Within r²SCAN, Cu7 Ni5 (#156) (under biaxial strain of -1.2% in the (0001) plane) (remark: doubtful: the run may have ended in a false, metastable or unconverged electronic or spin state) is found to have a spin polarization around the Fermi energy of -40.10 %.